Computed values

crystal; space group; theory; bulk elastic modulus [GPa]
AgCu4Rh; F-43m, No. 216; HISS; 139
Sc3ZnAl2; P4/mmm; LDA; 88
ordered Cd0.5Zn0.5S0.75Se0.25; Cmm2, No. 35; LDA; 71
Cd3HgZn2TeSe5; Cm; PBEsol; 53
Al2BaCu; R-3m, No. 166; PET-OMat-S (machine-learned potential); 44
Br4I2InTlZn; C2, No. 5; PBEsol; 18
HgZnSi2P4; I-4; PET-MAD-S 1.6+D3(BJ) (machine-learned potential); 84
Rh2Co3Ni; C2/m; PBEsol; 238
Al2MgSe4; P-42m, No. 111; r²SCAN; 45
CN3NbW3; Amm2, No. 38; MACE-MPA-0 (machine-learned potential); 377
BaO6SiTe; P-6c2, No. 188; SevenNet-l3i5 (machine-learned potential); 101
HgSbO2I; P21/m; r²SCAN; 20
AsB2In3Sb4; R3m, No. 160; PBEsol; 56
AuCsMgSe2; Cmme, No. 67; PET-OMat-S (machine-learned potential); 17
AgCaGaMg; F-43m, No. 216; PBEsol; 52
InV2; I4/mmm, No. 139; PET-OMat-S (machine-learned potential); 126